DFT results

When WAg (space group Cmmm) is calculated with EAM (force field), the cell volume per atom is 17.0 Å3/atom.